Calculated properties

a single Fe adatom on α-cristobalite SiO2(101) with 2.4 OSiMe3 and 2.4 OH per nm² (unreacted with the surface) was studied in rev-vdW-DF2 (remark: the same calculation in r2SCAN+rVV10 missed its lab check; may include a change of the surface itself; an atom lies within the surface), where its adsorption energy relative to the isolated gas-phase atom (positive = exothermic) equals 0.57 eV.
Within HSE06 ΔSCF on r²SCAN+rVV10 geometries, a Cl atom (bonded to Al; one of 3 alike) of intact adsorbed AlCl3 on Si0.5Ge0.5(100), with OH on each dimer's Si and H on its Ge, on alternate sides of the row (coverage 0.82 per nm²) (remark: its lab check passed, but had no case like this; one random arrangement of the alloy) is found to have a Cl 2p3/2 core ionization energy (relative to the vacuum level of the surface with no adsorbate, calibrated using one experimental peak) of 203.82 eV.
Within DD-PBE0 on HSE06 geometries, Sc substituting for Hf paired with a missing O atom in monoclinic hafnium(IV) oxide (charge 0, spin 1/2, on the O site with 3 Hf at a mean 2.08 Å, about C1 symmetry, nucleus: Hf with 7 O at 2.05 to 2.25 Å, 3.38 Å from the atom with the most spin) is found to have a Voronoi spin population of the atom of 0.005 electrons.
Within r²SCAN, Mo substituting for Cu at the Σ5 (310)[001] symmetric tilt grain boundary in θ-CuAl2 (substituting for Cu 2.0 Å from the boundary plane, one solute atom per 0.91 nm²) (remark: not checked against measurements; a lower, rearranged form isn't counted; may depend strongly on the coverage) is found to have a segregation energy relative to a substitutional site in bulk CuAl2 (negative = favorable segregation) of -0.14 eV.
Within HSE, vanadium substituting for Ti in tetragonal perovskite lead(II) titanate (μ_i = μ_i(pure element) for every species) (remark: a hybrid suits this metal reservoir poorly; not checked against measurements) is found to have a ΔH_f (E_F = E_VBM + E_g/2) of 1.70 eV, a most stable charge state with the Fermi level at midgap of 0.00 e, a charge-state +1 formation energy (E_F at the VB maximum) of 0.66 eV, a charge-state 0 formation energy (E_F at the VB maximum) of 1.70 eV and a charge-state -1 formation energy (E_F at the VB maximum) of 4.08 eV.
Within rev-vdW-DF2, an ordered monolayer of the phosphonic acid C10H6F17O3P (R-PO(OH)2 → RPO3H* + ½ H2, R = 1H,1H,2H,2H-perfluorodecyl) on bare (0001)-oriented cobalt surface (packing density 3.17 molecules/nm², 1 per supercell) (remark: not checked against measurements; uncertain by about 0.2 μB) is found to have a spin moment of the ferromagnetic slab after coating minus that before of 0.0 μB per molecule.
gaseous PtCl2(tmeda) (name: dichloro(tetramethylethylenediamine)platinum) was studied in ωB97M-V//ωB97X-D3(BJ) (remark: not checked against measurements), where its ionisation energy (vertical) equals 7.81 eV, its adiabatic ionization potential equals 7.71 eV, its adiabatic electron affinity (optimised anion fragmented but still loosely held together) equals 0.60 eV and its vertical photodetachment energy of the anion (loosely associated fragments) equals 3.95 eV.
Within HSE06 ΔSCF on r²SCAN+rVV10 geometries, a surface In atom (bonded to 5 O, and to N of the adsorbate; 1.0 Å below the adsorbate-free surface's top heavy atom; one of 2 alike) beside intact adsorbed HfCp(NMe2)3 on adsorbate-free In2O3(111) in the bixbyite structure (coverage 0.56 × 10¹⁴ cm⁻²) (remark: its lab check passed, but had no case like this; its calibration, in a metal, may not carry over; at best metastable, as a reacted form is lower) is found to have an In 3d5/2 core ionization energy (relative to the vacuum level of the surface with no adsorbate, calibrated using one experimental peak) of 449.49 eV.
Within r²SCAN+rVV10, rock-salt GaN co-doped with 4.17 at.% Zn and 4.17 at.% Ge (cation basis) (zero stress, one Ga44Zn2Ge2N48 special quasirandom structure (SQS)) is found to have a mean Ga charge state from Bader partitioning, positive for electron loss of 1.76 e, a mean Ge charge state from Bader partitioning, positive for electron loss of 2.13 e, a mean Zn charge state from Bader partitioning, positive for electron loss of 1.23 e and a mean N charge state from Bader partitioning, positive for electron loss of -1.75 e.
a Ga dangling bond back-bonded to three N atoms near the interface of SiO2 on the polar faces of Al0.25Ga0.75N (0.6 Å into the Al0.25Ga0.75N from interface 1, the metal face, (0001), of Al0.25Ga0.75N against SiO2, total charge 0, reaction: among the atoms of Ga-H + HF, a step that breaks Ga-H and O-H and forms Al-F, Ga-O, Ga-O and H-H) was studied in RPBE (remark: one path at one site in one model; may include a change elsewhere in the stack; not checked against measurements), where its E_IS − [E(neutral passivated site) + E(HF, gas)] equals -0.42 eV and its final-state energy E_FS measured from the neutral passivated site and gas-phase HF at infinite separation equals -0.08 eV.
Within r²SCAN+rVV10 on rev-vdW-DF2 geometries, an ordered monolayer of the phosphonic acid C12H27O3P (R-PO(OH)2 → RPO3* + H2, R = dodecyl) on bare (111)-oriented iridium surface (packing density 4.49 molecules/nm², 2 per supercell) (remark: not checked against measurements; a thicker slab probably binds a little more strongly) is found to have a reaction energy per molecule relative to the uncoated surface and gas-phase molecules (negative = favorable) of -2.12 eV.
Within LC-ωPBE, Ge dangling bond back-bonded to two Ge and one O near the SiO2/Ge(001) interface (0.6 Å into the Ge from interface 1, total charge 0, reaction: Ge• + HCl → Ge-Cl + H) (remark: one path at one site in one model; the released atom ends up bonded, not free; an end point may not be fully relaxed; may include a change elsewhere in the stack; the path dips below its start; not checked against measurements) is found to have a reaction energy of 0.53 eV.
Within RPBE, substitutional Cu–V_Ru pair diffusion along the Σ3 (111)[1-10] symmetric tilt grain boundary in CsCl-type RuAl (remark: not checked against measurements) is found to have an E_segr vs the same defect in bulk RuAl (<0 = bound) of -0.81 eV.
polar orthorhombic (Pca21) ZrO2 with Er on 6.25% of the cation sites and compensating vacancies on 1.56% of the O sites ((111) film at -2% biaxial strain, one quasi-random Zr30Er2O63 cell, uniform polarization reversal with oxygen crossing the cation planes, through Pbcm) was studied in GGA-PBEsol (remark: the same calculation in r2SCAN+rVV10 missed its lab check; real films switch at far lower fields), where its E_c (intrinsic, max. path slope, forward) equals 14.7 MV/cm and its intrinsic E_c from the steepest slope of the path (backward) equals 13.4 MV/cm.
Within r²SCAN+rVV10, a freestanding corundum-type Al2O3 (α phase, R-3c) nanosheet with (10-10) faces and a thickness of 12 cation layers (2 O removed from each face of the 62 Å² slab cell with 2 Cl added for each one, indexed using cell edges of 4.8, 4.8 and 13.0 Å) (remark: not checked against measurements) is found to have a mean QTAIM charge of the cations in cation plane 1 from the surface (top and bottom averaged) of 2.47 e, a mean QTAIM charge of the cations in cation plane 2 from the surface (top and bottom averaged) of 2.51 e, a mean QTAIM charge of the cations in cation plane 3 from the surface (top and bottom averaged) of 2.52 e, a mean QTAIM charge of the cations in cation plane 4 from the surface (top and bottom averaged) of 2.52 e, a mean QTAIM charge of the cations in cation plane 5 from the surface (top and bottom averaged) of 2.52 e and a mean QTAIM charge of the cations in cation plane 6 from the surface (top and bottom averaged) of 2.52 e.
An O atom (bonded to 2 Ga and 1 Zn; 3.73 Å from the defect) at an O vacancy holding one H (charge -1; as H on metal; the missing O was bonded to 2 Ga and 2 Zn; nearest metals Ga at 1.6 Å, Ga at 2.1 Å, Zn at 2.4 Å, Zn at 3.3 Å and Zn at 3.4 Å) in amorphous GaZnO_x (Ga/Zn = 2/1) was studied in r²SCAN (remark: not checked against measurements; a learned potential made the glass; metals trap two of the electrons; includes a lasting rearrangement of the glass; without the cell's charged background, about 0.2 eV higher per unit of positive charge; with the core hole its sign may differ), where its initial-state ΔBE(O 1s) vs. the O mean in the defect-free film equals 0.17 eV and its initial-state ΔBE(O 1s) vs. the same atom without the defect equals -0.12 eV.
Within rev-vdW-DF2, AlH(EtCp) adsorbed on Al-terminated NiAl(100) (remark: this method missed its lab check; an adsorbate's ring lies on the surface, and has nearly left its metal; some starts fell apart, so it may be short-lived) is found to have a formation energy referenced to solid Al and gas-phase CH4 and H2 of 4.67 eV.
Ru interstitial within a freestanding 2H-WS2 monolayer was studied in rev-vdW-DF2 (remark: its charges may be different centres), where its stable charge state at midgap Fermi level equals 0.00 e.
an In dangling bond (backed by two As and one O) near the interface of HfO2 on In-terminated InAs(001) (0.3 Å into the InAs from interface 1, the upper cation-terminated (001) face of InAs against HfO2, total charge 0, reaction: In• + NH3 → In-NH2 + H) was studied in r²SCAN (remark: one path at one site in one model; the released atom ends up bonded, not free; not checked against measurements), where its activation energy for the reverse reaction, E_a,r equals 0.86 eV.
gaseous RhO(OH)2 (name: dihydroxooxorhodium) was studied in G0W0@ωB97X-D3(BJ)//ωB97X-D3(BJ) (remark: not checked against measurements), where its vertical ionization energy from occupied level 7 (counted from the HOMO, degenerate levels as one) equals 12.9 eV, its vertical ionization energy from occupied level 8 (counted from the HOMO, degenerate levels as one) equals 13.3 eV, its vertical ionization energy from occupied level 9 (counted from the HOMO, degenerate levels as one) equals 13.9 eV, its vertical ionization energy from occupied level 10 (counted from the HOMO, degenerate levels as one) equals 15.0 eV, its vertical ionization energy from occupied level 11 (counted from the HOMO, degenerate levels as one) equals 15.5 eV and its vertical ionization energy from occupied level 12 (counted from the HOMO, degenerate levels as one) equals 16.0 eV.
Within HSE06-D3(BJ)//r²SCAN+rVV10 with a ωB97M-V cluster correction, the etch step (*Ge)GeF3 + H2O(g) → *GeH + GeF3(OH)(g) (H2O breaking the last Ge-Ge back bond; once the site has reacted with 2 F2) on F-Ge(110) surface with each top Ge atom singly terminated (simulation box with 1.36 nm² in-plane area) (remark: not checked against measurements) is found to have an E_ads of the reactant (negative if bound) of -0.67 eV.
The band of the scissor of NH2 bonded to Ga (2 modes per cell) at the reacting site before the step N-H* + SiMe3(NMe2) → N-SiMe3* + HNMe2 on GaN(10-10) surface with each top-layer Ga capped by one NH2 and each top-layer N by one H (computational cell 1.0 nm² in area) was studied in r²SCAN+rVV10, where its ν̃_harm of the band's lowest-wavenumber component equals 1564 cm^-1 and its ω_harm (highest mode of the band) equals 1587 cm^-1.
Ge at the Σ13 (510)[001] symmetric tilt grain boundary in bcc Mo (most stable site, one solute atom per 0.76 nm²) was studied in r²SCAN, where its distance from the Ge solute to the nearest Mo atom equals 2.54 angstrom, its q_Bader of the Ge solute equals -0.65 e and its V_Vor(Ge solute) equals 15.7 Å^3.
An O atom (bonded to 3 In and 1 Zn; 2.87 Å from the defect) at interstitial H (charge +1; as a hydroxyl; nearest metals Zn at 2.4 Å, In at 2.5 Å, Zn at 2.5 Å, In at 2.9 Å and Zn at 3.1 Å) in amorphous InZnO_x (In/Zn = 2/1) was studied in r²SCAN (remark: such values missed their lab check; a learned potential made the glass), where its C_Q(¹⁷O) equals 3.41 MHz and its η_Q equals 0.52.